When Ru7Ga3 (C2/m) is calculated with GAM (remark: doubtful: it includes the strain energy of another functional's geometry), the E_f is -0.20 eV per atom. We ran SevenNet-0 (machine-learned potential) on Ag7In3 (C2/m) and found that its E_f is -0.05 eV per atom. When CuClI (P21/m) is calculated with LDA (remark: doubtful: it includes the strain energy of another functional's geometry), the E_f is -0.51 eV per atom. When Nb3Mo2VC2N4 (Cm) is calculated with MACE-MPA-0 (machine-learned potential), the E_f is -0.58 eV per atom.